Q: What does DFT-r2SCAN give for Ca3La4O9 in R3, #146?
A: The average electronic dielectric constant is 3.82.